## the aqueous cleavage of the Si-O bond of SiF3-OB(OH)2 (a cluster model of borosilicate glass) by HF, 3 further explicit waters, etchant at 1 mol/L, associative path
PBE0-D3(BJ)/SMD//B3LYP-D4 results
remark: this method missed its lab check; the change with temperature is unreliable
base-10 logarithm of the per-bond Eyring rate in s⁻¹ at 80 °C and an etchant concentration of 1 mol L⁻¹: 6.5

## isolated neutral Zr–La atom pair, most stable electronic state found, E = 0 for the dissociated atoms
scalar-relativistic CCSD(T) results
remark: not checked against measurements
interaction energy at a separation of 2.4 Å: -2.285 eV

## dissociation of adsorbed NH<sub>2</sub>N into adsorbed NHN and H on the N/Ti-terminated TiN(100) surface
RPBE//rev-vdW-DF2 results
reaction barrier measured from the adsorbed reactant: 1.08 eV

## 4H-silicon carbide, B replacing C adjacent to an O interstitial defect (B<sub>C</sub>–O<sub>i</sub>), 4H polytype, charge +2, spin 1/2, on the quasi-cubic site of C, about Cs symmetry, nucleus: Si with 3 C at 1.84 to 1.86 Å and 1 B at 1.96 Å, 1.96 Å from the atom with the most spin, mean of 2 alike
PBEsol on HSE06 geometries results
remark: the isotropic part lacks core polarization
²⁹Si isotropic hf coupling (A<sub>xx</sub> + A<sub>yy</sub> + A<sub>zz</sub>)/3: -21.3 MHz
²⁹Si anisotropic hyperfine parameter b (with A∥ = a + 2b): -16.2 MHz